Simulation summary

Q: What does DFT (r2SCAN) give for F on O's site in amorphous InGaZnO4 of low density (5.53 g/cm³) (Fermi level at the conduction band minimum, against ½F2 and ½O2) (remark: a learned potential made the glass; not checked against measurements; some of its traps are shallow in r2SCAN, and may ionise in a larger cell)?
A: The SD of E_form over sites (charge state -1) is 0.50 eV.

Q: What does DFT (r2SCAN) give for an O atom (neighbours Ga at 1.81 Å (which has 4 O), In at 2.07 Å (5 O), In at 2.14 Å (6 O)) in amorphous phase of In-Ga-Zn-O with 3:1:1 cation stoichiometry (quenched, defect-free, sample ID 2) (remark: not checked against measurements; a learned potential made the glass)?
A: The O 1s BE shift (initial state only) vs. mean O BE of the defect-free film is 0.18 eV.